Simulation summary

- oxidative addition reaction Co(CO)3 + N2H4 → Co(NH2)2(CO)3 in the gas phase: transition-state theory with Eckart tunneling on PW6B95-D3(BJ)//ωB97X-D3(BJ) (remark: the same calculation in ωB97M-V missed its lab check on rates; may be far slower at low pressure) log10 of the rate constant in cm³ molecule⁻¹ s⁻¹ (100 °C, high-pressure limit) -25.9, log10 of the rate constant in cm³ molecule⁻¹ s⁻¹ (200 °C, high-pressure limit) -24.1, log10 of the rate constant in cm³ molecule⁻¹ s⁻¹ (300 °C, high-pressure limit) -22.5, log10 of the rate constant in cm³ molecule⁻¹ s⁻¹ (400 °C, high-pressure limit) -21.3
- gas-phase ligand exchange NiCp2 + Al(CH3)3 → Ni(CH3)Cp + Al(CH3)2Cp: transition-state theory with Eckart tunneling on PBE0-D3(BJ)//ωB97X-D3(BJ) (remark: not checked against measurements; one step's saddle wasn't found in DFT) log10 of the rate constant in cm³ molecule⁻¹ s⁻¹ (100 °C, high-pressure limit) -22.1, log10 of the rate constant in cm³ molecule⁻¹ s⁻¹ (200 °C, high-pressure limit) -19.1, log10 of the rate constant in cm³ molecule⁻¹ s⁻¹ (300 °C, high-pressure limit) -17.7, log10 of the rate constant in cm³ molecule⁻¹ s⁻¹ (400 °C, high-pressure limit) -17.1
- gas-phase silylation Rh(acac)(cod) + Si2H6 → Rh(SiH3)(cod) + SiH3OC(CH3)(CHC(CH3)(O)), acac: acetylacetonate, cod: 1,5-cyclooctadiene: transition-state theory with Eckart tunneling on PW6B95-D3(BJ)//ωB97X-D3(BJ) (remark: not checked against measurements; a far lower saddle may exist) log10 of the rate constant in cm³ molecule⁻¹ s⁻¹ (100 °C, high-pressure limit) -21.2, log10 of the rate constant in cm³ molecule⁻¹ s⁻¹ (200 °C, high-pressure limit) -19.8, log10 of the rate constant in cm³ molecule⁻¹ s⁻¹ (300 °C, high-pressure limit) -19.0, log10 of the rate constant in cm³ molecule⁻¹ s⁻¹ (400 °C, high-pressure limit) -18.4
- gas-phase reaction C6H5NH2 + SiCl(OSiH3)3 → HCl + Si(OSiH3)3(NHC6H5), second reactant: a molecular model of a chloride; surface modeled: silica: transition-state theory with Eckart tunneling on r²SCAN-D4//ωB97X-D3(BJ) (remark: not checked against measurements) log10 of the rate constant in cm³ molecule⁻¹ s⁻¹ (100 °C, high-pressure limit) -24.5, log10 of the rate constant in cm³ molecule⁻¹ s⁻¹ (200 °C, high-pressure limit) -23.1, log10 of the rate constant in cm³ molecule⁻¹ s⁻¹ (300 °C, high-pressure limit) -22.1, log10 of the rate constant in cm³ molecule⁻¹ s⁻¹ (400 °C, high-pressure limit) -21.4
- vapor-phase abstraction reaction of TiF4 with hydrogen atoms producing TiF3 and HF: transition-state theory with Eckart tunneling on PW6B95-D3(BJ)//ωB97X-D3(BJ) (remark: not checked against measurements) log10 of the rate constant in cm³ molecule⁻¹ s⁻¹ (100 °C, high-pressure limit) -20.5, log10 of the rate constant in cm³ molecule⁻¹ s⁻¹ (200 °C, high-pressure limit) -18.3, log10 of the rate constant in cm³ molecule⁻¹ s⁻¹ (300 °C, high-pressure limit) -16.8, log10 of the rate constant in cm³ molecule⁻¹ s⁻¹ (400 °C, high-pressure limit) -15.7
- gas-phase silylation reaction SiHCl3 + Si2H6 → SiH3SiHCl2 + SiH3Cl: transition-state theory with Eckart tunneling on ωB97M-V//ωB97X-D3(BJ) (remark: not checked against measurements) log10 of the rate constant in cm³ molecule⁻¹ s⁻¹ (100 °C, high-pressure limit) -49.0, log10 of the rate constant in cm³ molecule⁻¹ s⁻¹ (200 °C, high-pressure limit) -41.7, log10 of the rate constant in cm³ molecule⁻¹ s⁻¹ (300 °C, high-pressure limit) -36.9, log10 of the rate constant in cm³ molecule⁻¹ s⁻¹ (400 °C, high-pressure limit) -33.5
- gas-phase reaction H2O + Si(OCH3)(OSiH3)3 → Si(OH)(OSiH3)3 + CH3OH, second reactant: a molecular model of a methoxy group; surface modeled: silica: transition-state theory with Eckart tunneling on ωB97M-V//ωB97X-D3(BJ) (remark: not checked against measurements) log10 of the rate constant in cm³ molecule⁻¹ s⁻¹ (100 °C, high-pressure limit) -54.5, log10 of the rate constant in cm³ molecule⁻¹ s⁻¹ (200 °C, high-pressure limit) -46.0, log10 of the rate constant in cm³ molecule⁻¹ s⁻¹ (300 °C, high-pressure limit) -40.4, log10 of the rate constant in cm³ molecule⁻¹ s⁻¹ (400 °C, high-pressure limit) -36.5
- gas-phase reaction SnCl4 + CH3OH → Sn(CH3O)Cl3 + HCl: transition-state theory with Eckart tunneling on CCSD(T)//ωB97X-D3(BJ) (remark: the same calculation in ωB97M-V missed its lab check on rates; its basis overbinds saddles with such heavy atoms, so the barrier is probably too low) log10 of the rate constant in cm³ molecule⁻¹ s⁻¹ (100 °C, high-pressure limit) -20.5, log10 of the rate constant in cm³ molecule⁻¹ s⁻¹ (200 °C, high-pressure limit) -19.0, log10 of the rate constant in cm³ molecule⁻¹ s⁻¹ (300 °C, high-pressure limit) -18.1, log10 of the rate constant in cm³ molecule⁻¹ s⁻¹ (400 °C, high-pressure limit) -17.4
- exchange reaction SiCl(CH3)3(g) + Si2H6(g) → SiH(CH3)3(g) + SiH3SiH2Cl(g): transition-state theory with Eckart tunneling on PBE0-D3(BJ)//ωB97X-D3(BJ) (remark: not checked against measurements) log10 of the rate constant in cm³ molecule⁻¹ s⁻¹ (100 °C, high-pressure limit) -38.9, log10 of the rate constant in cm³ molecule⁻¹ s⁻¹ (200 °C, high-pressure limit) -33.7, log10 of the rate constant in cm³ molecule⁻¹ s⁻¹ (300 °C, high-pressure limit) -30.2, log10 of the rate constant in cm³ molecule⁻¹ s⁻¹ (400 °C, high-pressure limit) -27.8
- gas-phase reaction HfCl4 + Si(OH)(CH3)(OSiH3)2 → Hf(OSi(CH3)(OSiH3)2)Cl3 + HCl, second reactant: a molecular model of a silanol beside a methyl; surface modeled: a low-k organosilicate: transition-state theory with Eckart tunneling on ωB97M-V//ωB97X-D3(BJ) (remark: not checked against measurements; another of the model's groups binds in the highest saddle, which may lie too low; overstated, as the saddle lies below the reactants) log10 of the rate constant in cm³ molecule⁻¹ s⁻¹ (100 °C, high-pressure limit) -12.8, log10 of the rate constant in cm³ molecule⁻¹ s⁻¹ (200 °C, high-pressure limit) -13.6, log10 of the rate constant in cm³ molecule⁻¹ s⁻¹ (300 °C, high-pressure limit) -14.1, log10 of the rate constant in cm³ molecule⁻¹ s⁻¹ (400 °C, high-pressure limit) -14.4
- gas-phase insertion reaction of SiH2 with RhCl3 giving Rh(SiH2Cl)Cl2: transition-state theory with Eckart tunneling on PBE0-D3(BJ)//ωB97X-D3(BJ) (remark: the same calculation in ωB97M-V missed its lab check on rates; in ωB97M-V at 300 °C it's limited by collisions, so only an upper bound; a ground state's spin is unsure; needs a change of spin, so may be far slower; overstated, as the saddle lies below the reactants; may be far slower at low pressure) log10 of the rate constant in cm³ molecule⁻¹ s⁻¹ (100 °C, singlet path, high-pressure limit) -9.4, log10 of the rate constant in cm³ molecule⁻¹ s⁻¹ (200 °C, singlet path, high-pressure limit) -9.3, log10 of the rate constant in cm³ molecule⁻¹ s⁻¹ (300 °C, singlet path, high-pressure limit) -9.3, log10 of the rate constant in cm³ molecule⁻¹ s⁻¹ (400 °C, singlet path, high-pressure limit) -9.2
- gas-phase silylation WH2Cp2 + Si2H6 → WH(SiH3)Cp2 + SiH4: transition-state theory with Eckart tunneling on PBE0-D3(BJ)//ωB97X-D3(BJ) (remark: not checked against measurements; a lower saddle may exist) log10 of the rate constant in cm³ molecule⁻¹ s⁻¹ (100 °C, high-pressure limit) -37.2, log10 of the rate constant in cm³ molecule⁻¹ s⁻¹ (200 °C, high-pressure limit) -32.3, log10 of the rate constant in cm³ molecule⁻¹ s⁻¹ (300 °C, high-pressure limit) -29.2, log10 of the rate constant in cm³ molecule⁻¹ s⁻¹ (400 °C, high-pressure limit) -26.9
- gas-phase reaction CoCp(CO) + SiH3OH → CoH(OSiH3)Cp(CO), second reactant: a molecular model of a lone silanol, in its smallest model; surface modeled: silica: transition-state theory with Eckart tunneling on ωB97M-V//ωB97X-D3(BJ) (remark: not checked against measurements; needs a change of spin, so may be far slower) log10 of the rate constant in cm³ molecule⁻¹ s⁻¹ (100 °C, singlet path, high-pressure limit) -29.1, log10 of the rate constant in cm³ molecule⁻¹ s⁻¹ (200 °C, singlet path, high-pressure limit) -26.3, log10 of the rate constant in cm³ molecule⁻¹ s⁻¹ (300 °C, singlet path, high-pressure limit) -24.5, log10 of the rate constant in cm³ molecule⁻¹ s⁻¹ (400 °C, singlet path, high-pressure limit) -23.1
- the gas-phase reaction Hf(CH3O)3Cp + HOSiH2OSiH2OH → Hf(OSiH2OSiH2OH)(CH3O)3 + CpH, second reactant: a molecular model of a pair of neighbouring silanols; surface modeled: silica: transition-state theory with Eckart tunneling on r²SCAN-D4//ωB97X-D3(BJ) (remark: not checked against measurements; a proton relay through the neighboring OH wasn't searched, and can be far lower; another of the model's groups binds in the highest saddle, which may lie too low) log10 of the rate constant in cm³ molecule⁻¹ s⁻¹ (100 °C, high-pressure limit) -14.3, log10 of the rate constant in cm³ molecule⁻¹ s⁻¹ (200 °C, high-pressure limit) -14.9, log10 of the rate constant in cm³ molecule⁻¹ s⁻¹ (300 °C, high-pressure limit) -15.3, log10 of the rate constant in cm³ molecule⁻¹ s⁻¹ (400 °C, high-pressure limit) -15.5
- gas-phase reaction ZnCl2 + HCOOH → Zn(HCOO)Cl + HCl: transition-state theory with Eckart tunneling on r²SCAN-D4//ωB97X-D3(BJ) (remark: the same calculation in ωB97M-V missed its lab check on rates) log10 of the rate constant in cm³ molecule⁻¹ s⁻¹ (100 °C, high-pressure limit) -13.7, log10 of the rate constant in cm³ molecule⁻¹ s⁻¹ (200 °C, high-pressure limit) -13.5, log10 of the rate constant in cm³ molecule⁻¹ s⁻¹ (300 °C, high-pressure limit) -13.3, log10 of the rate constant in cm³ molecule⁻¹ s⁻¹ (400 °C, high-pressure limit) -13.2
- gas-phase silylation reaction TaBr5 + SiH4 → Ta(SiH3)Br4 + HBr: transition-state theory with Eckart tunneling on r²SCAN-D4//ωB97X-D3(BJ) (remark: not checked against measurements) log10 of the rate constant in cm³ molecule⁻¹ s⁻¹ (100 °C, high-pressure limit) -31.3, log10 of the rate constant in cm³ molecule⁻¹ s⁻¹ (200 °C, high-pressure limit) -27.3, log10 of the rate constant in cm³ molecule⁻¹ s⁻¹ (300 °C, high-pressure limit) -24.6, log10 of the rate constant in cm³ molecule⁻¹ s⁻¹ (400 °C, high-pressure limit) -22.7